First-principles data

With HSE06@PBE, we obtain for RbHS (P21/m, No. 11) (on the lattice of KHS) a calculated electronic band gap of 4.53 eV.
With PBE+U, we obtain for a 2D form of NiCl2 (-1.2% biaxial strain in its plane) a lowest zone-center optical phonon frequency (negative if imaginary) of 154.6 cm-1.
With PET-MAD-S 1.6 (machine-learned potential), we obtain for Al2GaAsSb2 (P3m1, No. 156) (-2% biaxial strain in the (11-20) plane) a mean atomic volume of 26.3 Å³ per atom.
Calculations on ordered ZnS0.6Se0.4 (Cm, No. 8) (+3% uniaxial strain along [001]) with GGA-PBE yield an electron band mass of 0.13 m_e.
With vdW-DF-cx, we obtain for ordered W0.25Mo0.75S2 (Imm2, No. 44) (+1.6% biaxial strain in the (010) plane) an electron band mass of 0.63 m_e.
Calculations on V2Nb4C3N3 (P3m1, No. 156) with GGA-PBEsol yield a density of electronic states g(E) within roughly 0.4 eV on either side of the Fermi level of 0.505 states/eV per atom.
With GGA-PBE, we obtain for tetragonal VPbO3 (spins ferromagnetic) a total magnetic moment per atom of 0.20 μ_B/atom.
Calculations on L10 NiFe (P4/mmm) with LDA yield a density of electronic states g(E) within roughly 0.2 eV on either side of the Fermi level of 0.702 states/eV per atom, a ⟨v_F⟩ of 4.077 10⁵ m/s, a spin polarization P close to the Fermi level of -32.45 % and a highest spin magnetic moment among all atomic sites of 2.537 Bohr magnetons. Measurements on Fe0.5Ni0.5 (alloy, Fm-3m) find an ordered moment of 2.54 μB (single crystal, for Fe, 300 K, disordered, neutron scattering).
Calculations on Al2YLaO6 (I-42m, No. 121) with GGA-PBEsol yield a harmonic average of the effective mass of holes over crystal directions of 1.072 m_e.
Calculations on cubic NbRbO3 (on the lattice of KNbO3) with GGA-PBEsol yield an isotropic shear modulus μ (Hill approximation) of 132.3 GPa, a modulus of elasticity (Hill average) of 329.3 GPa, a C11 of 451.1 GPa, a C12 of 96.71 GPa and a C44 of 108.7 GPa.
With GGA-PBEsol, we obtain for Hf3MoN4 (Cmmm) a lowest zone-center optical phonon frequency (negative if imaginary) of -37.21 cm-1.
Calculations on AlGa2PAs2 (I-4m2, No. 119) with PET-MAD-S 1.6 (machine-learned potential) yield a C44 of 54.62 GPa, a Poisson's ratio (Hill) of 0.246, a hardness (Vickers, empirical estimate) of 6.428 GPa, a longitudinal sound speed in the polycrystalline material of 5.371 km/s, a polycrystalline transverse sound velocity of 3.119 km/s and a Debye temperature derived from elastic moduli of 367.9 K.
Calculations on W2Nb (P-3m1, No. 164) with GGA-PBEsol yield a density of electronic states g(E) within roughly 0.2 eV on either side of the Fermi level of 0.440 states/eV per atom and a ⟨v_F⟩ of 8.021 10⁵ m/s.
Calculations on HfSnO4 (P-4m2) with GW (G0W0 from PBE) yield a calculated electronic band gap of 3.08 eV.
With MACE-MPA-0 (machine-learned potential), we obtain for WTaGe2Si2 (P4/mmm) a C44 of 112.0 GPa, a Poisson's ratio (Hill) of 0.232, a longitudinal sound speed in the polycrystalline material of 5.601 km/s, a polycrystalline transverse sound velocity of 3.309 km/s and a Debye temperature derived from elastic moduli of 444.2 K.
Calculations on a 2D form of GaTe with HSE06@PBE yield a calculated electronic band gap of 2.19 eV.
Calculations on InAl4P5 (R3m) (+0.5% uniaxial strain along [0001]) with GFN1-xTB (tight binding) yield an elastic strain energy of 0.200 meV atom⁻¹ and a uniaxial stress σ (positive in tension) of 0.567 GPa.
With MACE-MPA-0 (machine-learned potential), we obtain for TaHf2Sr3O9 (P4/mmm, No. 123) an isotropic shear modulus μ (Hill approximation) of 88.58 GPa, a modulus of elasticity (Hill average) of 225.8 GPa, a C11 of 337.9 GPa, a C12 of 79.22 GPa, a C13 of 82.31 GPa and a C33 of 337.4 GPa.
Calculations on ordered MoS1.25Se0.75 (P3m1, No. 156) (+2.4% biaxial strain in the (0001) plane) with SCAN (remark: doubtful: the gap is so narrow that the bands may be inverted) yield a harmonic average of the effective mass of holes over crystal directions of 0.736 m_e.
Calculations on ordered Ga0.5Al0.5P (R3m, No. 160) (+2.4% biaxial strain in the (0001) plane) with GGA-PBEsol yield a relative change in the (0001) interplanar spacing of -1.175 %.
With optB88-vdW, we obtain for 1T-PdSe2 (remark: doubtful: it includes the strain energy of another functional's geometry) an energy difference ΔE vs. the pyrite-type (Pa-3) polymorph of -30.77 meV atom⁻¹.
Calculations on ordered TlCl0.25Br0.75 (Cmmm, No. 65) with GGA-PBE (remark: doubtful) yield an electron band mass of 0.22 m_e.
Calculations on AlNiCo (F-43m, No. 216) with GGA-PBEsol yield an enthalpy of formation of 0.06 eV per atom.
With LDA, we obtain for Pb3AsPO8 (R3m, No. 160) (at 8 GPa) a mean atomic volume of 12.5 Å³ per atom.